Ba2Pd6SnGe [C2/m] by r2SCAN → mean ε2 over 800–2500 nm (interband only, no Drude term) 20
Y2MgCo [P4/mmm] by r2SCAN → mean ε2 over 800–2500 nm (interband only, no Drude term) 33